r2SCAN+rVV10 gives the Ag(100) [Fm$\bar{3}$m]/Sr$_{2}$TiO$_{4}$(001) [I4/mmm] interface, lattice match 2 (remark: this method failed a lab check: work of separation) a W$_{sep}$ of 0.838 J m-2.
r2SCAN+rVV10 gives the SrMg$_{2}$Sb$_{2}$(10$\bar{1}$1) [P$\bar{3}$m1]/CaTiO$_{3}$(001) [Pnma] interface a W$_{sep}$ of 0.812 J m-2, a shortest interatomic distance across the interface of 1.98 angstrom and an interface dipole barrier of 0.368 eV.
r2SCAN+rVV10 gives the NiSi(001) [Pnma]/WS$_{2}$(0001) [P6$_{3}$/mmc] interface (remark: this method failed a lab check: work of separation) a W$_{sep}$ of 0.461 J m-2.
r2SCAN+rVV10 predicts that the Al(111) [Fm$\bar{3}$m]/CoSn(0001) [P6/mmm] interface, lattice match 2 has a W$_{sep}$ of 3.69 J m-2, a shortest interatomic distance across the interface of 2.31 angstrom and a contact potential difference of -0.528 eV.
r2SCAN+rVV10 gives the YMg(100) [Pm$\bar{3}$m]/Ba$_{2}$OTe(001) [P4/nmm] interface (remark: this method failed a lab check: work of separation) a W$_{sep}$ of 0.583 J m-2.
r2SCAN+rVV10 gives the LaFeO$_{3}$(110) [Pnma]/TiO$_{2}$(101) [P4$_{2}$/mnm] interface a W$_{sep}$ of 1.88 J m-2, a shortest interatomic distance across the interface of 1.81 angstrom and an interface dipole barrier of -1.77 eV.
r2SCAN+rVV10 predicts that P63/mmc Na3Sb(0001) on P63/mmc MoTe2(0001) has a W$_{sep}$ of 0.318 J m-2, a shortest interatomic distance across the interface of 3.17 angstrom and an interface dipole barrier of -1.16 eV.
r2SCAN+rVV10 predicts that the Sm$_{2}$O$_{2}$S(0001) [P$\bar{3}$m1]/TiO$_{2}$(110) [P4$_{2}$/mnm] interface, lattice match 2 has a W$_{sep}$ of 0.467 J m-2, a shortest interatomic distance across the interface of 2.53 angstrom and an interface dipole barrier of 0.207 eV.
r2SCAN+rVV10 predicts that the SrGeTeO$_{6}$(0001) [P312]/BaAl$_{2}$O$_{4}$(0001) [P6$_{3}$22] interface has a W$_{sep}$ of 1.40 J m-2, a shortest interatomic distance across the interface of 1.90 angstrom and an interface dipole barrier of -3.14 eV.
r2SCAN+rVV10 predicts that Cmcm Ta3N5(001) on Fm-3m NaCl(100) has a W$_{sep}$ of 0.655 J m-2, a shortest interatomic distance across the interface of 2.37 angstrom and an interface dipole barrier of 0.378 eV.
r2SCAN+rVV10 gives the IrO$_{2}$(101) [P4$_{2}$/mnm]/ZrO$_{2}$(110) [P2$_{1}$/c] interface (remark: this method failed a lab check: work of separation) a W$_{sep}$ of 1.61 J m-2.
r2SCAN+rVV10 predicts that the CaCN$_{2}$(01$\bar{1}$2) [R$\bar{3}$m]/MoSe$_{2}$(0001) [P6$_{3}$/mmc] interface has a W$_{sep}$ of 0.332 J m-2, a shortest interatomic distance across the interface of 3.12 angstrom and an interface dipole barrier of -0.134 eV.
r2SCAN+rVV10 predicts that the Ca$_{3}$WO$_{6}$(010) [P2$_{1}$/c]/Ge(110) [Fd$\bar{3}$m] interface, lattice match 3 has a W$_{sep}$ of 1.28 J m-2, a shortest interatomic distance across the interface of 1.88 angstrom and an interface dipole barrier of -1.66 eV.
r2SCAN+rVV10 gives Fm-3m Ag(111) on R-3c TeO3(01-12), fit 4 (remark: this method failed a lab check: work of separation) a W$_{sep}$ of 2.44 J m-2.
r2SCAN+rVV10 predicts that the Ni(001)/YOF(0001) interface (remark: this method failed a lab check: a work of adhesion's change between two substrates) has a W$_{sep}$ of 0.650 J m-2, a work of adhesion (capped at twice the metal surface energy) of 0.653 J m-2 and an angle of contact of 141 deg.
r2SCAN+rVV10 predicts that P21/m Nb2Se3(10-1) on F-43m CdSe(110) (remark: this method failed a lab check: work of separation) has a W$_{sep}$ of 0.286 J m-2.
r2SCAN+rVV10 predicts that the KLaTe$_{2}$(0001) [R$\bar{3}$m]/La$_{4}$Ti$_{3}$O$_{12}$(0001) [R$\bar{3}$] interface has a W$_{sep}$ of 0.661 J m-2, a shortest interatomic distance across the interface of 2.55 angstrom and an interface dipole barrier of -1.00 eV.
r2SCAN+rVV10 gives R-3c Al2O3(0001) on F-43m AlAs(110), fit 2 a W$_{sep}$ of 1.09 J m-2, a shortest interatomic distance across the interface of 1.71 angstrom and an interface dipole barrier of -1.19 eV.
r2SCAN+rVV10 gives the MoTe$_{2}$(0001) [P6$_{3}$/mmc]/CsPbBr$_{3}$(100) [Pm$\bar{3}$m] interface a W$_{sep}$ of 0.303 J m-2, a shortest interatomic distance across the interface of 3.64 angstrom and an interface dipole barrier of -0.163 eV.
r2SCAN+rVV10 gives Imm2 Cu2SnTe3(010) on Fd-3m Ca2Ta2O7(110) (remark: this method failed a lab check: work of separation) a W$_{sep}$ of 0.311 J m-2.
r2SCAN+rVV10 gives the ZrAl$_{3}$(001) [I4/mmm]/Ti(10$\bar{1}$1) [P6$_{3}$/mmc] interface a W$_{sep}$ of 4.33 J m-2, a shortest interatomic distance across the interface of 2.69 angstrom and a contact potential difference of 0.154 eV.
r2SCAN+rVV10 predicts that the In(001) [I4/mmm]/Na(100) [Im$\bar{3}$m] interface has a W$_{sep}$ of 0.884 J m-2, a shortest interatomic distance across the interface of 3.06 angstrom and a contact potential difference of 1.39 eV.
r2SCAN+rVV10 predicts that P63/mmc Ti(0001) on Pm-3m YZn(111) has a W$_{sep}$ of 3.01 J m-2, a shortest interatomic distance across the interface of 2.71 angstrom and a contact potential difference of 0.941 eV.
r2SCAN+rVV10 gives the Ag$_{2}$ZnSnS$_{4}$(001) [I$\bar{4}$2m]/Cu$_{2}$ZnSnS$_{4}$(001) [I$\bar{4}$] interface, lattice match 2 a W$_{sep}$ of 1.13 J m-2, a shortest interatomic distance across the interface of 2.32 angstrom and an interface dipole barrier of -0.825 eV.
r2SCAN+rVV10 gives the KPrS$_{2}$(10$\bar{1}$4) [R$\bar{3}$m]/MoTe$_{2}$(0001) [P6$_{3}$/mmc] interface a W$_{sep}$ of 0.336 J m-2, a shortest interatomic distance across the interface of 3.66 angstrom and an interface dipole barrier of -0.161 eV.
r2SCAN+rVV10 predicts that the Ag(100) [Fm$\bar{3}$m]/Bi$_{2}$O$_{2}$Se(101) [I4/mmm] interface, lattice match 2 (remark: this method failed a lab check: work of separation) has a W$_{sep}$ of 0.767 J m-2.
r2SCAN+rVV10 predicts that the OsP$_{2}$(101) [Pnnm]/Ge(110) [Fd$\bar{3}$m] interface, lattice match 2 has a W$_{sep}$ of 2.09 J m-2, a shortest interatomic distance across the interface of 2.32 angstrom and an interface dipole barrier of 0.390 eV.
r2SCAN+rVV10 predicts that the Pb$_{2}$ZrTiO$_{6}$(100) [I4mm] [perovskite (110)]/ZrGeTe$_{4}$(010) [Cmc2$_{1}$] interface has a W$_{sep}$ of 0.299 J m-2, a shortest interatomic distance across the interface of 2.03 angstrom and an interface dipole barrier of -0.116 eV.
r2SCAN+rVV10 gives the SrSiO$_{3}$(10$\bar{1}$) [C2/c]/Zr$_{2}$N$_{2}$S(10$\bar{1}$0) [P6$_{3}$/mmc] interface a W$_{sep}$ of 0.772 J m-2, a shortest interatomic distance across the interface of 2.13 angstrom and an interface dipole barrier of -0.915 eV.
r2SCAN+rVV10 gives the HfMo$_{2}$(111) [Fd$\bar{3}$m]/BaAu$_{2}$O$_{4}$(110) [I4$_{1}$/a] interface (remark: this method failed a lab check: work of separation) a W$_{sep}$ of 5.50 J m-2.
r2SCAN+rVV10 gives the TiO(201) [C2/m]/PtSn(10$\bar{1}$0) [P6$_{3}$/mmc] interface, lattice match 2 a W$_{sep}$ of 2.15 J m-2, a shortest interatomic distance across the interface of 2.25 angstrom and a contact potential difference of -1.52 eV.
r2SCAN+rVV10 predicts that the InGaSb$_{2}$(100) [P$\bar{4}$m2] [zincblende (110)]/ScAlN$_{2}$(100) [Pmc2$_{1}$] [wurtzite (11-20)] interface has a W$_{sep}$ of 0.892 J m-2, a shortest interatomic distance across the interface of 1.96 angstrom and an interface dipole barrier of 2.56 eV.